Computed values

## coincidence interface of Si-terminated CoSi2(111) with Ti(0001), near-coincidence match 7:12, rotated through 10.9°, Ti layer strained in plane by -2.2% and -2.2%
r2SCAN results
remark: an idealized interface; the partner has distorted; the interface was relaxed in a higher electronic state
shortest Co-Ti distance across the interface: 2.64 Å
shortest Si-Ti distance across the interface: 2.46 Å